DFT results

| crystal | space group | method | arithmetic mean of the Voigt and Reuss shear moduli [GPa] | isotropic Young's modulus in the Voigt–Reuss–Hill (VRH) scheme [GPa] | highest Γ-point phonon frequency of the simulation cell [cm-1] | formation energy referenced to the Amm2 phases of Tl₂PdClBr₃ and K₂PdClBr₃ [meV/atom] | Poisson's ratio νH in the Hill approximation | longitudinal acoustic velocity (polycrystalline average) [km/s] |
|---|---|---|---|---|---|---|---|---|
| monoclinic Br₃ClKPdTl | No. 6 | MACE-MPA-0 (machine-learned potential) | 4.84 | 12.33 | 285.5 | -0.564 | 0.273 | 1.956 |